Computed values

Formula; Space group; Case; Functional; Result
orthorhombic Cd3In3Sc2; Pmmm; -; DFT-r2SCAN; ρ_ph(300 K) along the best-conducting direction (r2SCAN) 13.30 uOhm cm
orthorhombic CdMg4Se5; Cmc21; temperature: 300; DFT-r2SCAN; "c-axis lattice thermal conductivity at 300 K from the Boltzmann transport equation with r2SCAN 7.82 W/(m K); r2SCAN gain in phonon thermal conductivity at 300 K with all elements monoisotopic 3.97 %"
monoclinic O6V2Zr; Cm; start: HSE06; G0W0 from HSE06; "QP energy gap E_g from HSE06-based G0W0 2.07 eV; minimum direct quasiparticle gap within a single spin channel (G_0W_0, HSE06 starting point) 2.15 eV; spin splitting of the conduction band edge (HSE06+G0W0) 0.61 eV; valence band edge spin splitting (HSE06+G0W0) 2.55 eV"
ZnGaPS; R3m; -; r2SCANh; calculated band gap 2.83 eV
Sc2AsSe; P63/mmc; -; r2SCAN+rVV10; net magnetic moment μ 0.00 μB per atom
LiSrIn4; Immm; (112) surface; DFT-r2SCAN; electron work function 3.54 eV
rhombohedral C2TaZr; R-3m; -; DFT-r2SCAN; ρ_ph(300 K) along the best-conducting direction (r2SCAN) 15.88 uOhm cm
HoIrSi2; Cmcm; (111) surface; DFT-r2SCAN; electron work function 4.33 eV
sulvanite-type Cu3NbTe4; -; -; perturbation theory (r2SCAN); electronic contribution to the dielectric constant as entered in AMSET 9.0
orthorhombic Al2CrTi3; Cmmm; -; DFT-r2SCAN; "shear modulus μ 67 GPa; tensile modulus 173 GPa"
Hf2NbIn; Cmcm; (110) surface; r2SCAN+rVV10; surface energy σ 1.91 J/m²
tetragonal NaO3Ta; P4/mbm; -; r2SCAN, of the electrons alone, at long wavelengths; "refr. index 2.174; birefringence 0.002"
tetragonal Ga2GeTe; I-42d; -; HSEsol; formation enthalpy -0.23 eV per atom
rhombohedral CsF6Sb; R-3; -; optB86b-vdW; net magnetic moment μ 0.00 μB per atom
wurtzite-stannite Cu2MgSe4Si; -; -; DFT-HSE06; calculated minimum direct band gap 2.15 eV
LaRhP; I41md; -; DFT-r2SCAN; formation enthalpy -1.40 eV per atom